Computed values

r2SCAN+rVV10 run on perovskite modification of BaTiO3, Cm phase under +2% (110) epitaxial strain (remark: not checked against measurements) finished: ΔE_strain relative to the unstrained structure = 39.7 meV per formula unit, avg. in-plane stress (tensile +, compressive −) = 4.8 GPa